DFT results

[GFN1-xTB (tight binding)] SnSi3C4 [P-43m], +1% uniaxial strain along [111]: calculated minimum direct energy gap = 2.084 eV
[HSE06] WSeTe [R3m]: calculated minimum direct energy gap = 1.915 eV
[PBEsol0] B4P2AsSb [Pmm2], -1% uniaxial strain along [001]: calculated minimum direct energy gap = 2.099 eV
[PBE0@PBE] Y2Bi2Se3Te3 [Cm]: calculated minimum direct energy gap = 2.053 eV
[HSE06@PBE] Si2GeN4 [P21/m], +2.4% shear strain between [100] and [010]: calculated minimum direct energy gap = 5.127 eV
[GGA-PBEsol] Mg3ZnO4 [P-43m]: calculated minimum direct energy gap = 2.570 eV
[GW (G0W0@PBEsol)] β-NaS [P63/mmc], +3% biaxial strain in the (0001) plane, other dimensions held: calculated minimum direct energy gap = 2.902 eV
[GGA-PBE] Mg4SeTe3 [P3m1], +1% biaxial strain in the (0001) plane, other dimensions held: calculated minimum direct energy gap = 1.918 eV